Calculated properties

bare Cu(111), ordered monolayer of the thiol C11H24S (R-SH → RS* + ½ H2, R = undecyl), 3.64 molecules per nm², 1 per cell / optB88-vdW on rev-vdW-DF2 geometries (remark: not checked against measurements; noisy by about 0.05 eV) / work function Φ of the uncoated substrate 5.08 eV
(111) face of bare gold, ordered monolayer of the carboxylic acid C5H10O2 (R-COOH → RCOO* + ½ H2, R = butyl), 3.92 molecules per square nanometre, with 2 in the computational cell / optB88-vdW on rev-vdW-DF2 geometries (remark: not checked against measurements; noisy by about 0.05 eV; without the herringbone reconstruction) / work function Φ of the uncoated substrate 5.51 eV
(110) face of bare tungsten, ordered monolayer of the phosphonic acid C10H6F17O3P (R-PO(OH)2 → RPO3* + H2, R = 1H,1H,2H,2H-perfluorodecyl), 2.83 molecules per square nanometre, with 1 in the computational cell / optB88-vdW on rev-vdW-DF2 geometries (remark: not checked against measurements; noisy by about 0.05 eV) / work function Φ of the uncoated substrate 5.08 eV
(110) face of bare molybdenum, ordered monolayer of the carboxylic acid C9H18O2 (R-COOH → RCOO* + ½ H2, R = octyl), 3.58 molecules per square nanometre, with 1 in the computational cell / rev-vdW-DF2 (remark: not checked against measurements) / work function Φ of the uncoated substrate 4.86 eV